When GaAl2TiO6 (space group R3) is calculated with WC (remark: doubtful: it includes the strain energy of another functional's geometry), the energy of mixing ΔE_mix (reference states: TiAl3O6 and TiGa3O6, both in space group R3) is 10.47 meV atom⁻¹.